Calculated properties

When the gas-phase dissociative ionization e⁻ + SnH(OMe) → Sn(OMe)⁺ + H + 2 e⁻ is calculated with PBE0-D3(BJ)//ωB97X-D3(BJ) (remark: not checked against measurements), the thermochemical threshold energy at 0 K is 9.03 eV.
When an In atom (bonded to 5 O at 2.04 to 2.20 Å) in amorphous In-Ga-Zn oxide (In:Ga:Zn = 4:2:3) (defect-free, quenched sample 3) is calculated with r²SCAN (remark: such values missed their lab check, which had only other elements; a learned potential made the glass), the quadrupole coupling C_Q of ¹¹⁵In is -200 MHz and the field-gradient asymmetry η is 0.88.
We ran rev-vdW-DF2 with spin-orbit coupling on a 6-layer stack of BN in Ab Bc Ca Ab Bc Ca stacking (stacking listed bottom to top, anions in uppercase) (remark: not checked against measurements) and found that its share of the valence band maximum on layer 6 from the bottom is 0.00 %, its conduction band minimum relative to the vacuum above (at M) is -1.607 eV, its share of the conduction band minimum on layer 1 from the bottom is 0.00 %, its share of the conduction band minimum on layer 2 from the bottom is 1 %, its share of the conduction band minimum on layer 3 from the bottom is 7 % and its share of the conduction band minimum on layer 4 from the bottom is 21 %.
We ran r²SCAN+rVV10 on wurtzite AlN with B on 4.17% of the cation sites (stress-free, one quasi-random Al46B2N48 cell, single domain) (remark: not checked against measurements) and found that its piezoelectric constant e33 is 1.47 C/m², its piezoelectric constant e31 is -0.57 C/m², its piezoelectric constant e15 is -0.27 C/m² and its piezoelectric constant e31,f of a clamped film is -0.98 C/m².
When gaseous CuCl(N2)⁺ (doublet, cation of: chloro(dinitrogen)copper) is calculated with ωB97X-D3(BJ), the Hirshfeld charge on the Cu atom is 0.66 e, the Hirshfeld charge on the Cl atom is 0.14 e, the Hirshfeld charge on the dinitrogen ligand is 0.20 e, the Hirshfeld spin population on the Cu atom is 0.27, the Hirshfeld spin population on the Cl atom is 0.72 and the Hirshfeld spin population on the dinitrogen ligand is 0.01.
We ran HSE06 ΔSCF on r²SCAN+rVV10 geometries on a Cl atom (bonded to Hf; accepting an H bond from N; one of 4 alike) of intact adsorbed HfCl4 on AlN(0001), with NH2 on three in four of the top Al atoms and NH3 on the rest (coverage 1.00 per nm²) (remark: not checked against measurements; the slab has an unscreened polarization field) and found that its core-level Cl 2p3/2 binding-energy shift (relative to Cl bonded to Hf in gaseous HfCl4) is -4.71 eV.
We ran RPBE on Ge migration along the Σ5 (310)[001] symmetric tilt grain boundary in fcc Au (remark: the same calculation in r2SCAN missed its lab check) and found that its energy of the substitutional Ge above the most stable state of Ge there is 0.00 eV and its energy of the pair of substitutional Ge and a vacancy on Au sites above the most stable state of Ge there is 0.15 eV.
We ran rev-vdW-DF2 on NH₂NH on the (111) surface of molybdenum and found that its shortest bond from adsorbate N to surface Mo is 2.17 Å, its N-H bond length within the adsorbate is 1.03 Å and its N-N bond length within the adsorbate is 1.48 Å.